Crystal, System, Theory, Remark, Result
otherwise H-saturated Si(001)(2×1), "reaction GeH2(g) → GeH2* (addition to dangling bonds; the Ge atom bridges the two sites) at the two atoms of one dimer (bare Si and bare Si), 2.36 nm² cell", r2SCAN+rVV10, -, final-state Ge–Si bond length (shorter of the two bonds formed) 2.38 Å; d(Ge–Si) in the product (longer of the two new bonds) 2.38 Å
clean 2×1 surface of pseudomorphic Si0.5Ge0.5(001) with the Si in-plane lattice parameter (in-plane strain −2.0%), "reaction GeH4(g) → GeH3* + H* (dissociative adsorption) at the two atoms of one dimer (bare Si and bare Si), 2.36 nm² cell", r2SCAN+rVV10, one random arrangement of the alloy, "d(Ge-Si) of the new bond, product 2.37 Å; d(H-Si) of the new bond, product 1.49 Å"
hydrogen-covered silicon (001)-2×1 surface with a single subsurface carbon atom immediately under the reacting site, "reaction GeH4(g) + H* → GeH3* + H2(g) (exchange with a surface group; the molecule's Ge atom gives one of its own H atoms to the leaving group, and takes the surface's) at a surface Si atom, 2.36 nm² cell", r2SCAN+rVV10, -, "d(Ge-Si) of the new bond, product 2.38 Å; d(Ge-H) of the new bond, product 1.53 Å"
"clean Si(001)-2×1, with one P atom just under the site", "reaction GeH4(g) → GeH3* + H* (dissociative adsorption) at the two atoms of one dimer (bare Si and bare Si), 2.36 nm² cell", r2SCAN+rVV10, -, "d(Ge-Si) of the new bond, product 2.37 Å; d(H-Si) of the new bond, product 1.49 Å"